Computed values

[rev-vdW-DF2 on r2SCAN+rVV10 geometries] one Sr atom on free-standing monolayer 1H-MoSe2 with two Se vacancies, one in each face and as close as they can be (remark: not checked against measurements; assumes that the spin changes freely): through-plane migration barrier across the sheet from the landing site = 4.49 eV
[RPBE on rescaled r2SCAN geometries] elemental ruthenium [P6₃/mmc], isolated 0.68 nm thick (112̄0) slab, 5 atomic layers, with 5 N atoms/nm² adsorbed in an ordered layer on the top face, 300 K, current along [1-100] (remark: not checked against measurements; functionals differ widely on its moments): ballistic conductance per unit width for a Fermi level shift of -0.2 eV = 6.31 G₀/nm, ballistic conductance per unit width for a Fermi level shift of -0.1 eV = 6.08 G₀/nm, ballistic conductance per unit width for a Fermi level shift of +0.1 eV = 6.30 G₀/nm, ballistic conductance per unit width for a Fermi level shift of +0.2 eV = 6.49 G₀/nm
[optB88-vdW//rev-vdW-DF2] adsorbed Ir(C₂H₄)₂(acac) on iridium (111) carrying 15.5 Zn adatoms/nm², 1.61 nm² cell, acac: acetylacetonate (remark: the same calculation in rev-vdW-DF2 missed its lab check on clean surfaces; it may split as it lands; it binds differently on the clean surface): ΔΔE_ads vs. clean surface (positive = weaker binding) = 1.42 eV
[PW6B95-D3(BJ)//ωB97X-D3(BJ)] bimolecular gas-phase exchange Sn(CH₃)₃Cl + Al(CH₃)₃ → Sn(CH₃)₄ + Al(CH₃)₂Cl (remark: not checked against measurements): enthalpy of reaction at 298 K = -41.9 kJ/mol
[DD-PBE0] H interstitial in an amorphous In-W mixed oxide (In:W = 14:1 by moles of metal), 156-atom sample no. 5 (remark: a learned potential made the glass; not checked against measurements): depth of the (+1/-1) level below the conduction band edge with each charge state at its most stable site and only the hydride counted at -1 = -1.00 eV, CTL (+1/-1) depth from the CBM, most stable site at each charge = -0.59 eV
[r2SCAN-D4/SMD//B3LYP-D4] F⁻ attack on a SiF₃-NHBH₂ cluster representing SiBN with Si–N bond rupture in aqueous medium, 3 further explicit waters, etchant at 1 mol/L, associative path (remark: this method missed its lab check; no saddle was found, so a constrained structure stands in for it): ΔG‡(TS1) vs. separated reactants (Si–F formation, 25 °C) = 18.4 kJ/mol
[RPBE on r2SCAN geometries] ruthenium monoaluminide [Pm3̄m], Nb_Al (remark: not checked against measurements): heat of solution of niobium (references: bulk Nb and bulk Al) = -0.15 eV
[r2SCAN meta-GGA] B-niobia [C2/c], Pb_Nb: Q_Bader(Pb), q = +1 = 2.26 e, Q_Bader(Pb), q = -1 = 2.29 e, Q_Bader(Pb), q = -3 = 1.50 e
[r2SCAN meta-GGA] amorphous oxide with a metal composition of In:Ga:Zn = 5:1:6, O atom (bonded to 1 In, 1 Ga and 1 Zn at 1.79 to 2.05 Å), defect-free, quenched sample 6 (remark: such values missed their lab check; a learned potential made the glass): ¹⁷O quadrupolar coupling constant C_Q = 5.04 MHz, asymmetry parameter η of the electric field gradient tensor = 0.43
[r2SCAN molecular dynamics] β-Si₃N₄(0001) with 6.0 Si–H bonds and 6.0 NH groups per nm², one impact of a neutral 25 eV Ar atom, incident along the normal, aimed at a point 0.1 Å from the highest Si atom, on a line that passes 0.90 Å from H 1.0 Å above the top and 0.10 Å from Si 0.1 Å below the top, slab at 0 K (remark: not checked against measurements; one trajectory, not a mean): final translational energy E_f of scattered Ar = 2.83 eV, Ar energy retention on reflection = 11.3 %, angle of emergence of the backscattered Ar from the normal = 12 deg, total scattering angle of reflected Ar with respect to the incident beam direction = 168 deg
[r2SCAN molecular dynamics] a-HfO₂ dosed with 5.0 HBr per nm², starting from the bare surface, recoil ejection of H2O from the surface, kick along the outward normal to the group H2O as a whole, which has 1 O-Hf bond to the surface and whose O lies 3.60 Å below the highest atom, 1.19 nm² cell at 0 K, one trajectory after a recoil of 4.162 eV (remark: may be off, as the trajectory didn't conserve energy well; a learned potential made the glass): restoring force on H₂O at 8.03 fs = 1.81 eV/Å, restoring force on H₂O at 17.26 fs = 2.89 eV/Å, restoring force on H₂O at 28.34 fs = 2.03 eV/Å, restoring force on H₂O at 46.98 fs = 1.71 eV/Å, restoring force on H₂O at 93.32 fs = -0.57 eV/Å, restoring force on H₂O at 120.32 fs = 0.15 eV/Å
[rev-vdW-DF2] atomic I adsorbed on Ni/Si-terminated NiSi(111) precovered with 1.9 Me-amd per nm², 1.54 nm² cell, Me-amd: N,N'-dimethylacetamidinate (remark: this method missed its lab check on clean surfaces; the layer rearranges into a higher form than its reference, and a lower one may exist; the search may have missed a lower arrangement of the layer; the clean surface's cell may differ in width): ΔΔE_ads vs. clean surface (positive = weaker binding) = -0.01 eV
[HSE06 (relaxed in HSE06)] a-In-Ga-Zn-O (In:Ga:Zn = 1:2:1) containing an F_i defect, at a site where it rests at charge -1 as a fluoride ion, with F bonded to Ga at 1.87 Å, In at 2.18 Å, Fermi level at the conduction band minimum, against ½F2 (remark: a learned potential made the glass; not checked against measurements; one site in one model; may include the glass's own relaxation; includes a lasting rearrangement of the glass): formation energy at charge -1 = -3.99 eV
[RPBE//r2SCAN+rVV10] surface formed by adsorbing HBr on bare GaN(101̄0) at an areal density of 1.0 nm⁻², reaction HBr(g) → HBr(surface, split or whole), 0.99 nm² cell (remark: not checked against measurements): mean ΔE_rxn from zero up to this coverage = -2.60 eV
[r2SCAN meta-GGA] Pca2₁ Hf₀.₅Zr₀.₅O₂:C (3.12% anion-site substitution, 3.12% of O sites vacant for charge compensation), stress-free, one quasi-random Hf16Zr16C2O60 cell, uniform polarization reversal with the polar and spacer layers swapping roles (remark: the same calculation in r2SCAN+rVV10 missed its lab check; real films switch at far lower fields): theoretical intrinsic coercivity from the steepest slope of the polarization-reversal path, forward = 8.9 MV/cm, intrinsic coercive field from the maximum slope of the switching path, backward = 2.9 MV/cm
[PBEsol on rescaled r2SCAN geometries] added bromine atom in amorphous Ta₃₆Si₁₄N₅₀, mean over cells, without zero-point energy (remark: not checked against measurements; a most stable site has a host atom moved to another place, and a lower one may have been missed; the glass itself settled at a site, which makes this unsure; a learned potential made the glass): absorption energy per atom at the most stable site relative to Br₂ gas = -0.34 eV
[r2SCAN meta-GGA] amorphous Ga2O3, Ga atom (bonded to 5 O; 3.60 Å from the defect) at interstitial H (charge +1; as a hydroxyl; nearest metals Ga at 2.3 Å, Ga at 2.6 Å, Ga at 2.7 Å, Ga at 2.7 Å and Ga at 2.9 Å) (remark: not checked against measurements; a learned potential made the glass; without the cell's charged background, about 0.2 eV higher per unit of positive charge; with the core hole its sign may differ): Ga 1s binding energy shift without final-state effects, relative to the Ga average in the defect-free film = -0.33 eV, initial-state ΔBE(Ga 1s) vs. the same atom without the defect = 0.13 eV
[DFT (PBEsol)] hydroxylated α-Al₂O₃(0001) surface with 15.3 bridging OH groups per nm², band of the O-H stretch of OH bonded to two Al (one mode per cell) at the reacting site after the step O-SiMe3* + Al2Me6 → O-Al2Me5* + SiMe4 (earlier: SiMe3(NMe2) binds at O-H and loses NMe2 as HNMe2), 1.4 nm² cell (remark: such values missed their lab check in r2SCAN+rVV10; the product may have lower forms): vibrational frequency in the harmonic approximation = 3755 cm^-1
[CCSD(T) with measured sublimation enthalpies and rev-vdW-DF2's formation energy of the solid] reaction Ni(CH2CHCH2)Cp(g) + 3 Al(CH3)3(g) → NiAl(s) + Al(CH3)2Cp(g) + Al(CH2CHCH2)(CH3)2(g) + 5 CH3(g): change in enthalpy on reaction, ΔH, at 298 K = 6.87 eV
[ωB97X-D3(BJ)] reactant complex (RC) of the protolysis Nb(NH₂)₂Cl₃(g) + NH₃(g) → Nb(NH₂)₃Cl₂(g) + HCl(g), singlet: Nb–Cl distance (bond broken in the reaction) = 2.36 Å, Mayer bond order for the niobium–chlorine bond that undergoes cleavage in the reaction = 1.01, H–N distance (bond broken in the reaction) = 1.02 Å, Mayer bond order for the hydrogen–nitrogen bond that undergoes cleavage in the reaction = 0.96, separation of the niobium and nitrogen atoms between which the reaction forms a bond = 2.36 Å, Nb-N MBO (bond formed on reaction) = 0.42
[B3LYP-D4/C-PCM] Ge-Ge scission by OH⁻(aq) (Ge model cluster: Ge(GeH₃)(OH)₂-GeH₃), 6 further explicit waters, etchant at 1 mol/L, associative path (remark: this method missed its lab check; ωB97M-V's barriers for Ge and SiGe are far above those from measured etch rates): rise in G at 25 °C evaluated between the same two points as the ωB97M-V barrier = 69.0 kJ/mol
[DD-PBE0 on HSE06 geometries] rutile tin(IV) oxide, Mn_Sn, charge 0, spin 3/2, about D2h symmetry, nucleus: Sn with 6 O at 2.05 to 2.09 Å, 3.67 Å from the atom with the most spin, mean of 4 alike: Voronoi atomic spin population ρ = 0.001 electrons
[RPBE] carborundum [F4̄3m], in shear on (110) along [001], other stresses relaxed: true shear stress at a shear strain of 1.4% = 3.30 GPa, true shear stress at a shear strain of 3.5% = 8.23 GPa, true shear stress at a shear strain of 7% = 16.4 GPa, true shear stress at a shear strain of 10.5% = 24.3 GPa, true shear stress at a shear strain of 14% = 32.0 GPa, true shear stress at a shear strain of 17.5% = 39.0 GPa
[DFT (PBEsol)] grain boundary diffusion of Cu along the Σ3(112)[11̄0] symmetric tilt boundary of fcc Rh (remark: the same calculation in r2SCAN missed its lab check): migration energy of the substitutional copper–rhodium vacancy complex along [11̄0] = 0.99 eV, migration energy of the substitutional copper–rhodium vacancy complex along [111̄] = 0.98 eV, activation energy for migration of the Cu interstitial or interstitialcy along [11̄0] = 0.95 eV, activation energy for migration of the Cu interstitial or interstitialcy along [111̄] = 1.64 eV